Computed values

| Crystal | Space group | Case | Theory | γ_avg [J/m^2] | Mean direction-averaged surface stress (tensile positive) [N/m] |
|---|---|---|---|---|---|
| cubic In8Ca19N7 | Fm-3m, No. 225 | (100) slab, 5 Ca termination above In4N and, on the other side, Ca9N5 termination above 5 Ca | r2SCAN | 0.71 | 1.1 |